First-principles data

Compound	Theory	Shortest O–Rh bond length between adsorbate and surface [Å]	Shortest C–Rh bond length between adsorbate and surface [Å]	Longest O-C bond length in the adsorbate [Å]	Largest C-C bond length inside the adsorbate [Å]	Longest C-F bond length in the adsorbate [Å]
CF3C(O)2CHC(CF3)O/Rh(111)	rev-vdW-DF2	1.99	2.16	1.45	1.56	1.36